Simulation summary

Formula	Case	Functional	Remark	Result
otherwise clean Ge(001)-2×1	reaction H* + H* → H2(g) (recombinative desorption) at the two atoms of one dimer (Ge-H and Sn-H), 2.56 nm² cell	rev-vdW-DF2//r2SCAN+rVV10	not checked against measurements; the surface rearranged as it relaxed	overall reaction energy, products separated 0.46 eV; energy change of reaction up to the adsorbed products 0.39 eV; desorption energy of the volatile product 0.07 eV
the reaction CH3NCH* → CH2NCH* + H* on Ru/Si-terminated CsCl-type RuSi(110)	-	rev-vdW-DF2	not checked against measurements	ΔE_rxn (species adsorbed separately) 0.70 eV